{"formula": "rhombohedral Pb4Sb2S5Te2", "sg": "R-3m", "case": "[1-100] axis strained uniaxially by -0.8%", "xc": "r2SCAN+rVV10", "electron band mass [m_0]": 0.13}
{"formula": "trigonal ordered Mo0.5W0.5S0.5Se1.5", "sg": "P3m1", "xc": "GFN1-xTB (tight binding)", "remark": "doubtful: it relaxed to a cell whose proportions differ from the given one's by over 8%", "electron band mass [m_0]": 0.93}